{"formula": "GeTeSe4", "sg": "Cm", "xc": "r²SCAN+rVV10", "ΔEf [eV per atom]": -0.11}